Simulation summary

Tl2MnGeCl6 (R-3), (10-10) facet, 8.3 Å thick layer / GGA-PBEsol (remark: not the ground state) / surface energy: 0.12 J/m²
BaAl2Te4 (P4/nbm), (101) facet, 13.1 Å thick layer / HSE06 hybrid DFT / surface energy: 0.44 J/m²
In3PAs2 (Imm2) / PET-MAD-S 1.6 (machine-learned potential) / formation energy: -0.38 eV per atom
Sc3Hf2ZrN6 (C2/m), Bi_{Sc} (site 2 of 2), substitution level 1/12 / HSE06 hybrid DFT (remark: doubtful: it includes the strain energy of another functional's geometry) / substitution energy: 8.54 eV
Cs2Sb2Al2O7 (P-3m1), (10-10) facet, 9.9 Å thick layer / HSE06 hybrid DFT / calculated smallest direct gap: 2.130 eV
ScInO (R-3m), (10-11) facet, 5.9 Å thick layer / HSE06 hybrid DFT (remark: doubtful) / work function: 3.51 eV
Cd3O2Cl2 (P21/c), (001) surface, 8.9 Å film / GGA-PBEsol / electron affinity: 4.77 eV
La2ScRh4P3 (P-4m2), V_{La}[0], 30 atoms per supercell, pure elements as reference / GGA-PBEsol / formation energy: 3.87 eV
Sc3Zr2N4 (R-3m) / SevenNet-l3i5 (machine-learned potential) (remark: without LO-TO splitting) / highest zone-center phonon frequency: 509 cm⁻¹
Sr3SiO5 (P4/ncc) / HSE06 hybrid DFT / formation energy: -3.04 eV per atom
TiNbFe4 (P-3m1) / PBEsol+SOC (remark: doubtful) / density of states within about 0.4 eV of the Fermi level: 1.306 states/eV per atom / largest spin moment on one atom: 0.711 μB / largest orbital moment on one atom, in size: 0.027 μB
Y5N (R-3m), (11-20) surface, 6.9 Å film / r2SCAN+SOC (remark: doubtful: it includes the strain energy of another functional's geometry) / surface energy: 1.20 J/m²
σ-nickel(II) pyrophosphate, (010) facet, 14.7 Å thick layer / HISS (remark: not the ground state) / net magnetic moment: 0.36 μB per atom
ordered Bi2Se0.25S1.25Te1.5 (Pm) / rev-vdW-DF2 (remark: doubtful: the gap is so narrow that the bands may be inverted) / mean electron effective mass: 0.15 electron masses
Y2Rh2Au (P4/mbm), (100) surface, 3.6 Å film / WC (remark: doubtful) / density of states within about 0.2 eV of the Fermi level: 0.637 states/eV per atom
AgCuIn2Se4 (I-42m), Sb_{Se}, substitution level 1/16 / r2SCAN meta-GGA / substitution energy: 1.47 eV
anatase titanium dioxide (I41/amd) / WC (remark: doubtful: it includes the strain energy of another functional's geometry) / formation energy: -3.11 eV per atom [observed: formation enthalpy = -938.7 kJ/mol (anatase, 298.15 K)]
ordered MoSSe0.5Te0.5 (R3m) / HSE06 hybrid DFT / calculated widest gap near the Fermi level: 0.879 eV / calculated gap between filled and empty levels: 0.879 eV
BaCdO2 (Pnma) / HSE06 hybrid DFT / calculated band gap: 2.32 eV
Ga3SeS2, Cd substituting for Ga (site 4 of 6) in a sheet, 1 in 18 / PET-OMat-S (machine-learned potential) / substitution energy: 0.83 eV
orthorhombic perovskite zinc metagermanate, P_{Zn}, x_P = 25% / r2SCAN meta-GGA (remark: doubtful: the cells may differ in a second way, such as a distortion that only some of them made, so their differences needn't come from the stated change) / change in volume per atom: 10.03 %
In6ReO12 (R-3), V_{O}[0] (4-fold site), periodic cell with 38 atoms / HSE06 hybrid DFT (remark: doubtful) / calculated widest gap near the Fermi level: 1.579 eV
ScRh2Si2 (I4/mmm) / r2SCAN+rVV10 / calculated band gap: 0.00 eV
ordered In0.6Al0.4P (Cm), V_{Al}[0] (site 1 of 2), 30 atoms per supercell, pure elements as reference / HSE06 hybrid DFT (remark: doubtful: it includes the strain energy of another functional's geometry) / formation energy: 4.80 eV